1. slab model of the orthorhombic Pca21 Hf0.5Zr0.5O2 (111) surface (free-standing, 2 cation layers), polar c axis, alternating Hf/Zr planes, 4 × (O → 2 F) per 45 Å² surface cell on each side: HSE06 on r2SCAN+rVV10 geometries (remark: not checked against measurements) ΔE_bulk of the parent phase relative to the m-phase (P21/c) 66.5 meV per cation
2. bromellite (BeO), Be-site Ga, +1 charge state, excluding phonon scattering by free carriers, isotropic average: PBEsol (partly with r2SCAN force constants) + T-matrix and Boltzmann transport (remark: the same calculation in r2SCAN missed its lab check on dopants that give free carriers; the defect's scattering is probably a little low) lattice thermal conductivity (LTC) with 1 × 10^17 defects/cm^3 at room temperature 370 W/m-K, phononic thermal conductivity at room temperature with 1 × 10¹⁸ defects per cubic centimeter 364 W/m-K, kL (300 K, defect conc. 1e19 cm⁻³) 322 W/m-K, κ_latt(300 K) at a defect concentration of 1×10²⁰ cm⁻³ 181 W/m-K, κ_lat(300 K) at a defect concentration of 1×10²¹ cm⁻³ 51.3 W/m-K
3. InGaZnO4 in a low-density amorphous state at 5.24 g/cm³, H atom (of a hydroxyl; nearest O at 0.962 and 2.98 Å; its O has Zn at 2.05 Å (which has 4 O), In at 2.16 Å (5 O)) at interstitial H (charge -1; as a hydroxyl; nearest metals Zn at 2.7 Å, In at 2.8 Å, Ga at 2.8 Å, In at 3.0 Å and Zn at 3.1 Å): r2SCAN (remark: such values missed their lab check, which had only other elements; a learned potential made the glass; metals trap two of the electrons, and in HSE06 such forms are almost never as stable as charge +1; includes a lasting rearrangement of the glass) ²H C_Q 0.317 MHz, EFG tensor asymmetry 0.04
4. rutile cell of 8 TiO2 formula units with 2 Ti replaced with Bi and 1 O atom removed, most stable arrangement identified, unstressed, Cm (No. 8), ideal rutile frame with a ≤ b, mechanically clamped monodomain at 0 K: PBEsol (remark: the same calculation in r2SCAN+rVV10 missed its lab check; the cell is polar, so this may be a frozen ferroelectric's response; undoped rutile TiO2 comes out much too soft) smallest principal static dielectric constant εs,min 19.9, intermediate principal value of the static permittivity tensor 39.6, max. principal static k-value 43.5
5. amorphous HfO2 on amorphous In2O3, In atom (bonded to 5 O at 2.07 to 2.18 Å; 1.4 Å into the amorphous In2O3 from the interface) in a stack: r2SCAN ΔSCF on HSE06 geometries (remark: atoms' shifts narrowly missed their lab check; one small model of the interface) In 3d binding energy shift relative to the average inside the amorphous In2O3 -0.11 eV
6. RuAl(100) slab with one F atom substituted at the Ru site 4.3 Å below its Al-terminated surface, F moves off-site on relaxation: r2SCAN+rVV10 on rescaled rev-vdW-DF2 geometries (remark: the same calculation in rev-vdW-DF2 missed its lab check on pure metals) E_sub (F from HF(g) − ½H2(g), Ru to Ru(s)) 2.28 eV
7. hydroxylated m-HfO2(-111) slab with 2.3 singly coordinated and 2.3 bridge-bonded OH groups per nm² of surface, C atom (bonded to 2 O and C) of intact adsorbed acetic acid, adsorbed at a surface density of 0.76 × 10¹⁴ per cm²: r2SCAN ΔSCF on r2SCAN+rVV10 geometries (remark: not checked against measurements; at best metastable, as a reacted form is lower; less sure, as electrons probably drifted into a level that the hole pulls down) C 1s BE shift (reference: C attached to C and 2 O in AcOH vapor) -0.94 eV, final-state contribution to the C 1s core-level shift relative to C bonded to 2 O and C in gas-phase AcOH -1.80 eV
8. solid Cu(C11H19O2)(C8H18Si2) (C11H19O2 has SMILES CC(C)CC(=O)C=C([O-])C(C)(C)C, C8H18Si2 has SMILES C[Si](C)(C)C#C[Si](C)(C)C), molecular crystal, space group P21/c, 4 formula units per primitive cell: rev-vdW-DF2 calculated density 1.216 g/cm3, lattice parameter along the unique axis 19.937 angstrom, lowest optical phonon frequency at Γ 25 1/cm
9. Si44N62H26 model of a-SiN:H with 20% hydrogen content, reaction Si-N + H2O → Si-OH + H-N of one molecule with one Si-N bond, representative scissile bond of 1.8 Å, attacked Si center 4-fold coordinated by N, departing N 3-fold by Si, angled 113° and 140° from that bond: PBE0-D3(BJ) on r2SCAN+rVV10 geometries (remark: the glass is a bond-switching model; the attacked bond doesn't fully break) computed Γ-point band gap of the cell at the transition state 5.98 eV, computed Eg(Γ) of the product cell 5.92 eV
10. biaxially strained (−3.0%) clean Si(001)-(2×1), neutral Sn atom on Si's site, slab model with a 2.22 nm² lateral cell: r2SCAN+rVV10 mean Sn–host bond length with Sn in the top atomic layer 2.66 angstrom, mean Sn–host bond distance with Sn in the 2nd atomic layer 2.58 angstrom, mean length of the Sn atom's bonds to the host (in the third atomic layer (between the dimer rows)) 2.54 Å, mean length of the Sn atom's bonds to the host (in the third atomic layer (under a dimer row)) 2.72 Å, mean length of the Sn atom's bonds to the host (in the fourth atomic layer (between the dimer rows)) 2.53 Å, mean length of the Sn atom's bonds to the host (in the fourth atomic layer (under a dimer row)) 2.51 Å
11. gas-phase dissociative electron attachment e⁻ + TiCp(NH2) → Ti(NH2)⁻ + Cp: r2SCAN-D4//ωB97X-D3(BJ) (remark: not checked against measurements) thermodynamic threshold energy at 0 K 3.77 eV
12. H-covered Si(001)-2×1, with its top three layers of Ge, reaction H* + H* → H2(g) (recombinative desorption) at the two atoms of one dimer (Ge-H and Ge-H), 2.36 nm² cell: transition-state theory on rev-vdW-DF2//r2SCAN+rVV10 (remark: r2SCAN+rVV10 missed its lab check on barriers; a higher saddle may lie on the way; other bonds change too; the surface rearranged as it relaxed) log10 k (k in s⁻¹) at 400 °C -0.4, log10 k (k in s⁻¹) at 600 °C 2.8, log10 k (k in s⁻¹) at 800 °C 4.9, log10 k (k in s⁻¹) at 1000 °C 6.3
13. rutile SnO2 (P42/mnm), vacancy of Sn, charge -1, spin 1/2, about C1 symmetry, nucleus: O with 1 O at 1.31 Å and 2 Sn at 2.25 to 2.26 Å, 1.31 Å from the atom with the most spin: HSE06 (remark: the state is in doubt) oxygen-17 hyperfine interaction tensor eigenvalue closest to zero 19.1 MHz, intermediate-magnitude principal value of the ¹⁷O hyperfine tensor 24.7 MHz, ¹⁷O principal hyperfine coupling constant (largest in magnitude) -163 MHz, core spin-polarisation contribution to A_iso(¹⁷O) 50.8 MHz
14. interstitial B at the Si-terminated CoSi2(111)/Ti(0001) coincidence interface, energetically most stable site, one solute per 0.86 nm², matched 7:12 in surface cells, 10.9° rotated, Ti at -2.2% and -2.2% strain: r2SCAN (remark: an idealized interface, with no sites tried inside the Ti; the partner has distorted; the host has moments that may be an artifact; the interface was relaxed in a higher electronic state) shortest B-Ti distance from the solute 2.19 angstrom, shortest B-Si distance from the solute 2.21 angstrom, volume of the Voronoi polyhedron around the B solute 11.0 Å3
15. aqueous cleavage of the Hf-O bond of Hf(OH)3-OZr(OH)3 (a cluster model of doped or mixed HfO2) by water, hydrolysis in pure H₂O, 3 explicit waters in addition to the reactants: PBE0-D3(BJ)/SMD//B3LYP-D4 (remark: this method missed its lab check; the metal has fewer neighbors than in many solids, so may react far more easily than its film; the metal may hold too few waters; ωB97M-V's barriers on metals are below measured ones; forms with a further bridge, which can be much lower, were left out) Gibbs free energy of activation ΔG‡ at 25 °C for the greatest climb from the reactants or any previously reached minimum 49.1 kJ/mol, log10(k_Eyring/s⁻¹) per bond at 25 °C in pure water 4.2
16. dissociative electron attachment to gas-phase C4H2 forming CH⁻ and CHCC, parent molecule: butadiyne: CCSD(T)//ωB97X-D3(BJ) (remark: not checked against measurements) thermodynamic threshold energy at 0 K 7.53 eV
17. polar o-phase of ZrO2 (Pca2_1) with Si substituting 6.25% of the cations and 1.56% of the O sites left vacant without charge compensation, relaxed lattice parameters and positions (zero stress), one Zr30Si2O63 SQS, no configurational averaging: LDA (remark: not checked against measurements) a-axis length 5.219 angstrom, cell length b 4.999 angstrom, cell length c 4.998 angstrom
18. T-phase (P42/nmc) ZrO2 (110) film with 2 layers of metal ions and vacuum on both sides, clean slab with symmetry constraints, indexed to a 3.6 × 3.6 × 5.2 Å bulk cell: r2SCAN+rVV10 (remark: not checked against measurements; keeps its phase only while its symmetry is held) average bond distance in metal layer 1 counting inward from the surface (mean of top and bottom) 2.066 angstrom
19. lone copper adatom on a pseudomorphic Ta monolayer film on Mo(110): RPBE (remark: the same calculation in r2SCAN+rVV10 missed its lab check on metal adatoms; the added element's arrangement is assumed) adsorption energy referenced to the isolated gas-phase atom (negative if bound) -3.194 eV
20. Si, Zn in an interstitial position, charge +1, spin 1/2, about Td symmetry, nucleus: Si with 4 Si at 2.35 to 2.36 Å, 4.54 Å from the atom with the most spin, mean of 12 alike: r2SCAN on HSE06 geometries (remark: probably depends on the cell's size) ∫(ρ↑ − ρ↓) dV over the atom's Voronoi cell 0.010 electrons
21. clean (111) facet of Cu, reaction hexyne → C6H9* + H* (by C-H scission; hexyne = 3-hexyne), 0.88 nm² of surface per supercell: r2SCAN+rVV10 (remark: not checked against measurements) annealed-surface reaction energy, separated reactants to adsorbed products -1.31 eV
22. free pair of neutral copper and cesium atoms, in the lowest electronic state located: scalar-relativistic r2SCAN (remark: the basis may hold a barely bound electron too tightly) ε_HOMO(R = 0.4 Å) -0.79 eV
23. Al(N(CH3)2)Cl2* → Al(N(CH3)2)Cl* + Cl* on the Al-terminated γ-TiAl(110) surface: harmonic transition-state theory on r2SCAN+rVV10//rev-vdW-DF2 (remark: the same calculation in rev-vdW-DF2 missed its lab check on barriers; the slab's lower magnetic state isn't used) log10 of the rate constant of the forward reaction in s⁻¹ at 200 °C 9.5, log10 of the rate constant of the forward reaction in s⁻¹ at 300 °C 10.1, log10 of the rate constant of the forward reaction in s⁻¹ at 400 °C 10.5, log10 of the site-normalized backward rate constant in s⁻¹ at unit coverages, 300 °C 11.6, log10 of the reactive sticking coefficient at 300 °C 0.0
24. bare TiN(100), reaction Mo(PhEt)2 → Mo(PhEt)* + PhEt* (Mo(PhEt)2 = bis(ethylbenzene)molybdenum) at a full inhibitor layer of aniline (bound by aniline → C6H6N* + ½ H2; 4.5 per nm²), less one molecule per cell,, 1.78 nm² cell: rev-vdW-DF2//r2SCAN+rVV10 (remark: not checked against measurements; from a constrained structure, not a true saddle) energy barrier with respect to the adsorbed state 5.40 eV